Computed values

We ran a mean-field microkinetic model on RPBE//rev-vdW-DF2 (worse than guessing on published processes) on thermal ALD of Ir on Ir(100) from Ir(hfac)(CO)2, then NH3 (doses: 10 Pa for 2 s then 100 Pa for 10 s, with 5 s purges, hfac: hexafluoroacetylacetonate) (remark: this model missed its lab check; the model has no sink for the precursor's carbon, so any that stays limits growth; no growth of Ir, with solid C favoured; that may be false, as this functional puts deposition too far uphill) and found that its net areal density of Ir atoms added per cycle at 100 °C is 0.00 atoms/nm², its net areal density of Ir atoms added per cycle at 200 °C is 0.00 atoms/nm² and its net areal density of Ir atoms added per cycle at 300 °C is 0.00 atoms/nm².